Computed values

Ba2PtIn (space group Amm2) was studied in r2SCAN meta-GGA, where its unscreened free-electron (Drude) plasma energy equals 3.06 eV, its lowest of the three principal unscreened plasma energies equals 1.76 eV, its lowest plasmon frequency equals 6.67 eV, its plasmonic FOM (−Re ε/Im ε) at 633 nm equals 0.00, its total solar absorptance of an opaque surface equals 49 % and its visible light transmission (VLT) through a 10 nm film equals 40 %.